Calculated properties

According to CCSD(T)//ωB97X-D3(BJ), gaseous InCl3(CO) (name: carbonyltrichloroindium) (remark: not checked against measurements) has a vertical ionization energy of 11.60 eV, an adiabatic ionization energy of 10.72 eV and a vertical electron affinity of 0.53 eV.
According to B2GP-PLYP-D3(BJ)//ωB97X-D3(BJ), gaseous MoCl(CO)4 (name: tetracarbonylchloromolybdenum) (remark: not checked against measurements) has a vertical ionization energy of 8.56 eV, a vertical electron affinity of 3.31 eV, an adiabatic electron affinity of 3.71 eV and an anion vertical detachment energy of 4.05 eV.